According to HSE, the N interstitial in monoclinic HfO2 (space group P2_1/c, No. 14) (charge 0, spin 1/2, about C1 symmetry, nucleus: O with 4 Hf at 2.16 to 2.25 Å, 2.76 Å from the atom with the most spin) has a net p spin on the atom (in its PAW sphere) of 0.022 electrons. According to HSE, substitutional C on the O site paired with substitutional P on the Si site in quartz (SiO2) (space group P3_221, No. 154) (charge +1, spin 1, about C1 symmetry, nucleus: O with 1 P at 1.53 Å and 1 Si at 1.66 Å, 2.64 Å from the atom with the most spin) has a net p spin on the atom (in its PAW sphere) of 0.026 electrons.